DFT results

Q: What does HSE06+BSE give for Mg7HgO8 (Pmmm)?
A: The binding energy of the first direct exciton is 0.992 eV and the 589 nm refractive index with excitonic contributions included is 1.937.

Task: estimate the DFT (PBEsol) result for SnSc2P (R-3m).
Answer: mean density of states in a window of roughly ±0.2 eV centred on EF 0.357 states/eV per atom, avg. Fermi velocity vF 5.040 10⁵ m/s, Voigt–Reuss–Hill shear modulus 43.29 GPa, E_VRH 110.2 GPa, C11 134.6 GPa and C12 45.94 GPa